DFT results

## LaMgNiN2 in P4/nmm
PET-OMat, harmonic, on a structure that the potential relaxed and DFT didn't results
lowest Γ-point optical phonon frequency from a machine-learned potential (negative if imaginary): 30 cm⁻¹
highest Γ-point phonon frequency without LO-TO splitting (machine-learning potential): 754 cm⁻¹
lowest phonon frequency at cell-doubling wavevectors from a machine-learning potential (negative if imaginary): 15 cm⁻¹
most negative phonon frequency (MLIP, 0 if no imaginary modes): 0 cm⁻¹
phonon ω_max (MLIP): 754 cm⁻¹
first moment of the normalised phonon DOS from a machine-learned potential: 292 cm⁻¹

## Zn2InO4 in Fd-3m
r²SCAN results
cell volume per atom: 12 A^3/atom

## Ru2O5 in C2/c
r²SCAN results
formation energy: -1.0 eV/atom

## TiNb3Fe4Al16 in P4/mmm, double counting: fixed, bands: pbesol, kelvin: 600
PBEsol+DMFT at 600 K with a fixed double counting, paramagnetic results
DMFT bandgap E_g in the PM phase: 0.0 eV
DMFT mass renormalization: 1.65
γ per formula unit (DMFT): 88.8 mJ/(mol K²)
largest long-lived local moment along one axis in paramagnetic DMFT: 0.77 μB
largest equal-time local moment along one axis in DMFT: 1.77 μB

## TiPt3Sb5 in P21
r2SCAN+rVV10 results
cell volume per atom: 22 A^3/atom

## breithauptite (nickel monoantimonide) in P63/mmc, (10-12) surface, NSP calculation
r²SCAN results
WF: 4.8 eV

## Ag2TaSbO6 in C2/c
SCAN results
formation energy: -1.6 eV/atom

## Li14MgF16 in I4/mmm
HSE results
computed bandgap energy: 11.1 eV

## AlRuVO5 in P21/c
r2SCAN+U results
cell volume per atom: 10 A^3/atom

## Sr4CoFeN4 in P21/m
r²SCAN results
formation energy: -0.7 eV/atom

## CsPaSe3 in Pm-3m
HSEsol results
computed bandgap energy: 1.6 eV

## NaGaSn7 in P3m1
r2SCAN+rVV10 results
formation energy: -0.1 eV/atom

## In3WO6 in Amm2, no spin
r²SCAN results
computed bandgap energy: 0.0 eV

## Th2PaAuAs2 in P-3m1, no spin
r2SCAN+rVV10 results
cell volume per atom: 26 A^3/atom

## BaZrWN4 in Pnma
r²SCAN results
cell volume per atom: 17 A^3/atom

## Co2PtS3 in P-4m2
r2SCAN+rVV10 results
density: 6.38 g/cm³
formation energy ΔE_cp relative to the most competing phases: 24 meV/atom
cohesive energy: 4.71 eV/atom

## chalcopyrite LiInTe2 in I-42d, (100) surface
r²SCAN results
remark: perhaps lowered by a distortion
surface energy per unit area: 0.4 J/m^2

## magnesium metaborate in Fdd2
r²SCAN results
cell volume per atom: 7 A^3/atom

## ZrPt3 in R-3m
the RPA on formation and cohesion (on r2SCAN's orbitals) results
remark: from hcp Zr
random-phase-approximation (RPA) formation energy: -1.10 eV/atom
measured: ZrPt3 (P63/mmc): formation enthalpy -552 kJ/mol (298 K)

## Ni7Mn8O24 in P3
HSE results
Young's modulus calculated with HSE06: 307 GPa
HSE06 shear modulus G: 121 GPa
bulk modulus K at the HSE06 level: 221 GPa
E_max: 327 GPa

## MgTi3O6 in Ia-3, double counting: following, bands: r2scan, kelvin: 600
r2SCAN+DMFT at 600 K, paramagnetic results
DMFT bandgap E_g in the PM phase: 0.0 eV
largest long-lived local moment along one axis in paramagnetic DMFT: 0.52 μB

## CoB4O6F2 in P-3
r2SCAN+U+rVV10 results
computed E_g (direct): 4.03 eV

## La7V8O24 in P1
r²SCAN results
density: 6.28 g/cm³
formation energy ΔE_cp relative to the most competing phases: 10 meV/atom
cohesive energy: 6.65 eV/atom

## CaIr5Si3 in Pnma
r²SCAN results
cell volume per atom: 15 A^3/atom

## Sc4InN5 in R-3m
r²SCAN results
cell volume per atom: 12 A^3/atom

## SrLaFeMoO6 in P21
r2SCAN+U results
formation energy: -2.7 eV/atom

## Co11Ni2Ga3 in R-3m, double counting: fixed, bands: pbesol, kelvin: 600
PBEsol+DMFT at 600 K with a fixed double counting, paramagnetic results
DMFT bandgap E_g in the PM phase: 0.0 eV
largest long-lived local moment along one axis in paramagnetic DMFT: 1.63 μB
largest equal-time local moment along one axis in DMFT: 1.87 μB

## Ba2NiRuTe6 in P2/m
r²SCAN results
density: 6.15 g/cm³
formation energy ΔE_cp relative to the most competing phases: 88 meV/atom
cohesive energy: 3.81 eV/atom
electronic density of states at the Fermi level N(E_F): 0.21 per eV per atom

## epsilon-titanium(II) oxide, (10-11) surface
r²SCAN results
WF: 3.5 eV
measured: TiO (phase not stated): work function 4.7 eV (photoemission spectroscopy)

## Cs4AgSb2Cl12 in P4/mmm, (112) surface
r²SCAN results
surface energy per unit area: 0.2 J/m^2

## TlTaO3 in P4mm
r²SCAN results
magnetic moment: 0.0 μB per atom

## PtTi2O6 in P21/c
r²SCAN results
cell volume per atom: 11 A^3/atom